Calculations on an O atom (neighbours Ga at 1.81 Å (which has 3 O), Ga at 1.91 Å (4 O), In at 2.22 Å (5 O); 3.14 Å from the defect) at an O vacancy (charge +2; the missing O was bonded to 1 In and 1 Ga; nearest metals In at 2.4 Å, Ga at 2.5 Å, In at 3.0 Å, Ga at 3.3 Å and Zn at 3.3 Å) in low-density a-InGaZnO4 (ρ = 4.75 g/cm³) (1 eV smearing, energy calibration from the experimental ZnO peak position) with r2SCAN with half a core hole (remark: such values missed their lab check; a learned potential made the glass; includes a lasting rearrangement of the glass) yield an O K-edge absorption onset at a cross section of 0.25 Mb of 532.10 eV, an E_centroid (O K-edge XAS, 528–548 eV) of 538.81 eV, an energy position of peak 1 of 4 in the O K-edge X-ray absorption near-edge structure of 534.7 eV, an energy of the 2nd of 4 peaks in the O K-edge XANES of 539.0 eV, an O K-edge absorption peak energy (3rd of 4 peaks) of 541.4 eV and an energy of the 4th of 4 peaks in the oxygen K-edge X-ray absorption spectrum of 547.2 eV.
Calculations on an O atom (neighbours Ga at 1.83 Å (which has 4 O), In at 2.10 Å (5 O), In at 2.19 Å (6 O)) in amorphous In-Ga-Zn oxide (In:Ga:Zn = 10:1:1) (defect-free, quenched sample 7, 1 eV broadening, energy scale calibrated to ZnO's measured peak) with r2SCAN with half a core hole (remark: such values missed their lab check; a learned potential made the glass) yield an O K-edge absorption onset at a cross section of 0.25 Mb of 531.77 eV, an E_centroid (O K-edge XAS, 528–548 eV) of 538.28 eV, an energy position of peak 1 of 2 in the O K-edge X-ray absorption near-edge structure of 534.9 eV and an energy of the 2nd of 2 peaks in the O K-edge XANES of 537.2 eV.
Calculations on a hydroxyl's O at interstitial H (charge +1) in amorphous In-Ga-Zn oxide (In:Ga:Zn = 1:2:1) with r2SCAN with a full core hole (remark: such values missed their lab check; a learned potential made the glass; some sites include a lasting rearrangement of the glass) yield an O K-edge XAS onset energy averaged over 32 sites (at a cross section of 0.25 Mb, broadened by 1 eV, aligned to the experimental ZnO peak) of 533.78 eV, an onset energy E_onset of the O K absorption edge at 0.25 Mb (smallest of 32 site values, 1 eV broadening, calibrated against the measured ZnO peak) of 533.09 eV, a maximum O K-edge absorption onset over 32 sites (cross-section threshold 0.25 Mb, 1 eV broadening, calibrated to the measured ZnO peak) of 534.35 eV, a standard deviation (1σ) of the O K-edge absorption onset over 32 sites of 0.37 eV, a photon energy at which the O K-edge absorption cross-section rises to 0.25 Mb (mean of the 8 sites where the absorber is bonded to 2 Ga, 1 eV broadening, calibrated on the experimental ZnO peak) of 534.13 eV and an average O K-edge XAS onset for the 5 atoms with 1 Ga and 1 Zn nearest neighbors (σ_abs = 0.25 Mb, 1 eV broadening, calibrated against the measured peak of ZnO) of 533.79 eV.
With LAK with a full core hole on r2SCAN geometries, we obtain for an O atom (neighbours Zn at 2.04 Å (which has 4 O), In at 2.11 Å (5 O), In at 2.18 Å (6 O)) in a-InZnO (In:Zn = 2:1) (defect-free, melt-quenched sample 4, broadened by 1 eV, energy scale aligned to the experimental peak of ZnO) (remark: such values missed their lab check; a learned potential made the glass) an O K-edge absorption onset at a cross section of 0.25 Mb of 530.90 eV, an E_centroid (O K-edge XAS, 528–548 eV) of 538.17 eV, an energy position of peak 1 of 4 in the O K-edge X-ray absorption near-edge structure of 533.0 eV, an energy of the 2nd of 4 peaks in the O K-edge XANES of 536.4 eV, an O K-edge absorption peak energy (3rd of 4 peaks) of 538.8 eV and an energy of the 4th of 4 peaks in the oxygen K-edge X-ray absorption spectrum of 542.1 eV.